Calculated properties

1. AlN, complex formed by Si substituting for Al and a vacant Al site, charge 0, spin 1, about C1 symmetry, nucleus: Al with 4 N at 1.87 to 1.90 Å, 1.87 Å from the atom with the most spin: HSE (remark: the isotropic part lacks core polarization) smallest-magnitude principal component of A(²⁷Al) -13.2 MHz, intermediate-magnitude principal value of the ²⁷Al hyperfine tensor -14.6 MHz, largest-magnitude principal component of A(²⁷Al) -14.9 MHz
2. alpha-Al2O3, Ni substituting for Al, charge -1, spin 1, about C3 symmetry, nucleus: Al with 6 O at 1.83 to 2.01 Å, 2.76 Å from the atom with the most spin, mean of 3 alike: HSE (remark: the isotropic part lacks core polarization) smallest-magnitude principal component of A(²⁷Al) 0.27 MHz, intermediate-magnitude principal value of the ²⁷Al hyperfine tensor -2.29 MHz, largest-magnitude principal component of A(²⁷Al) -2.37 MHz